First-principles data

According to r²SCAN, MgAg2GeS4 (space group No. 82) has a G-modulus of 16 GPa and an E of 45 GPa.
According to r²SCAN, Zr2Hf2SrLi6N8 (space group No. 166) has a calculated bandgap energy of 1.3 eV.
According to r²SCAN, Cr23C6-type Al3Ni20B6 (111) (non-spin-polarized) has a specific surface energy of 2.4 J m⁻².
According to r²SCAN, the (110) surface of PdCd15Ge8Si8P32 (space group I-4) has a specific surface energy of 0.8 J m⁻².
According to r2SCAN+rVV10, the (010) surface of Hf3Zr3O10Se2 (space group Pc) has a specific surface energy of 1.6 J m⁻².
According to r2SCAN+rVV10, PrNiBi (space group F-43m) (elements: metals) (remark: another defect is cheaper) has a minimum site-exchange energy of two unlike atoms of 6.11 eV.
At the r²SCAN level, GaScO3 (space group No. 185) shows a calculated density of 4.96 g/cc, a formation energy with respect to competing phases of 0 meV atom⁻¹ and a cohesive energy E_c of 6.02 eV atom⁻¹.
According to r²SCAN, Ti7C6N (space group Immm) has a r²SCAN ΔE_ads(H) of -0.41 eV.
According to HSEsol, ordered BeGe0.5Si3.5O9 (space group No. 1) has a magnetic moment of 0.0 Bohr magnetons per atom.
At the r2SCAN+rVV10 level, InBeCd2MgLiS6 (space group No. 10) shows a magnetic moment of 0.0 Bohr magnetons per atom.
At the HSE06+D3 level, ZnHg2Te3 (space group No. 9) shows an atomic volume of 31 Å^3/atom.
According to HSE, RbY3C5N10 (space group No. 52) has a calculated bandgap energy of 4.9 eV.
At the r2SCAN+rVV10 level, CuEuSb (space group No. 194) shows a ΔH_f of -0.8 eV atom⁻¹.
At the r2SCAN+rVV10 level, AlBe3AsTe3 (space group No. 156) shows a calculated density of 4.69 g/cc, a formation energy with respect to competing phases of 21 meV atom⁻¹ and a cohesive energy E_c of 3.72 eV atom⁻¹.
At the r²SCAN level, Hf7Ta2N9 (space group Fm-3m) shows an atomic volume of 11 Å^3/atom.
At the r²SCAN level, ReSrO4 (space group No. 14) shows a magnetic moment of 0.0 Bohr magnetons per atom.
At the r2SCAN+rVV10 level, Ga2InSe3 (0001) (space group No. 162) shows an ionization potential (IP) of 5.7 eV.
At the r²SCAN level, Ru18Ni6Ca9K2P24 (space group No. 99) shows a calculated density of 5.72 g/cc, a formation energy with respect to competing phases of 20 meV atom⁻¹, a cohesive energy E_c of 5.03 eV atom⁻¹ and an electronic DOS g(E_F) of 0.41 per eV per atom.
At the HSE level, orthorhombic perovskite potassium niobium oxide shows a calculated bandgap energy of 3.4 eV.
According to HSE06+D3, Bi4CuNiMg2Dy2 (space group No. 25) (remark: 4f levels left out) has a calculated bandgap energy of 0.0 eV.
At the HSE level, W9TeO30 (space group No. 51) shows a magnetic moment of 0.0 Bohr magnetons per atom.
According to r2SCAN+rVV10, CdSe (cadmium selenide) (space group No. 152) has a G-modulus of 18 GPa and an E of 40 GPa. As measured, CdSe (P63mc) has a shear modulus of 15.3 GPa and a Young's modulus of 50 GPa.
According to r2SCAN+rVV10, Mg2Cd3Se5 (space group I-4m2) has a K_0 of 53 GPa.
At the r²SCAN level, Nb5TaC6 (131) (space group No. 12) shows a vacuum work function of 3.6 eV.